DD-PBE0 on HSE06 geometries gives the S-vacancy pair (S_O–V_O) in ZnO (charge +1, spin 1/2, about Cs symmetry, nucleus: Zn with 2 O at 1.93 Å and 1 S at 2.24 Å, with the most spin) (remark: this charge is never the stable one) a CQ(⁶⁷Zn) of 32.5 MHz and a N↑ − N↓ in the atom's Voronoi cell of 0.195 electrons.